crystal; symmetry; method; result
NbTeSe; P3m1, trigonal; r2SCAN+rVV10; "largest plasma energy ħω_p along any direction 4.25 eV; plasma frequency anisotropy (ωp,max − ωp,min) 1.94 eV"
AlSiTe₃; P3̄1m, trigonal; r2SCAN+D4; volume 29.4 A^3/atom